DFT results

Co4Ga3Al [P4/mmm] / DFT-r2SCAN / density of electronic states g(E) within roughly 0.4 eV on either side of the Fermi level: 0.558 states/eV per atom
Y3Ru3Ga8 [C2/m], Pt-on-Ru substitution (4-fold site), substitution level 1/6 / DFT-PBEsol / density of electronic states g(E) within roughly 0.4 eV on either side of the Fermi level: 0.500 states/eV per atom
NbO [Pm-3m], W-on-Nb substitution, doped with 16.7% tungsten / DFT-r2SCAN / density of electronic states g(E) within roughly 0.4 eV on either side of the Fermi level: 0.456 states/eV per atom
RuRh4Pt7 [P-3m1] / WC+SOC / density of electronic states g(E) within roughly 0.4 eV on either side of the Fermi level: 1.456 states/eV per atom
Ca2Ag3AlSn4 [P-4m2], neutral Ag vacancy (5-fold site), supercell of 30 atoms / HISS / density of electronic states g(E) within roughly 0.4 eV on either side of the Fermi level: 0.214 states/eV per atom
Ba2AgO3 [Immm], Pb-on-Ag substitution, doped with 20% lead / HISS (remark: doubtful: the cell isn't fully relaxed) / density of electronic states g(E) within roughly 0.4 eV on either side of the Fermi level: 0.000 states/eV per atom
Ru3Co2RhAl6 [Cmmm] / SG4 / density of electronic states g(E) within roughly 0.4 eV on either side of the Fermi level: 0.567 states/eV per atom / excess enthalpy over a mechanical mixture of P4/mmm RuCoAl2 and P4/mmm RuRhAl2: 7.399 meV/atom
Nb2CSe2, two-dimensional crystal / DFT-PBEsol / density of electronic states g(E) within roughly 0.4 eV on either side of the Fermi level: 0.227 states/eV per atom